Simulation summary

r2SCAN+rVV10 on rescaled PBEsol geometries gives the [001] step on the (110) surface of copper (Fm-3m) (no reconstruction, monolayer-high) (remark: this method missed its lab check) an isolated-step energy per unit length (extrapolated from terrace widths of 3.8 to 13.9 Å) of 47.3 meV/Å.